When a single Si adatom on 4H-SiC(0001), with one H on each top Si atom is calculated with rev-vdW-DF2 (remark: not checked against measurements; the adatom is metastable, as it's lower once it enters or rearranges the surface; it has partly or wholly broken a bond of the surface), the adsorption energy from the free atom (negative if bound) is -1.959 eV.